Task: estimate the r2SCAN meta-GGA result for SnSi3O8 (Immm) (remark: doubtful: it includes the strain energy of another functional's geometry).
Answer: formation energy -2.54 eV per atom

Task: estimate the DFT (PBEsol) result for 4H-carborundum (P63mc starting geometry (form 1)).
Answer: formation energy -0.27 eV per atom
Experiment gives SiC (P63mc) a formation enthalpy of -66.6 kJ/mol (4H).